## amorphous In-Ga-Zn oxide (In:Ga:Zn = 2:1:1), O atom (bonded to 3 In and 1 Ga at 2.02 to 2.27 Å), defect-free, quenched sample 2
LAK on r²SCAN geometries results
remark: such values missed their lab check; a learned potential made the glass
quadrupole coupling C_Q of ¹⁷O: -3.53 MHz